First-principles data

optPBE-vdW gives K2Mg2SbBi (P2_1/m) (remark: doubtful: it includes the strain energy of another functional's geometry) a ΔE vs. P4mm order of -0.316 meV per atom.

r2SCAN+SOC predicts that ZrV2WN2 (Pmma) (remark: doubtful: it includes the strain energy of another functional's geometry) has a ΔE vs. P4mm order of -52.25 meV per atom.

r2SCAN+D3(BJ)-ATM+SOC predicts that Sr2Ag2SeTeF2 (Cm) (remark: doubtful: it includes the strain energy of another functional's geometry) has a ΔE vs. P4mm order of 3.317 meV per atom.

optB88-vdW predicts that CsKNa2Te2 (I-4m2) (remark: doubtful: it includes the strain energy of another functional's geometry) has a ΔE vs. P4mm order of -4.018 meV per atom.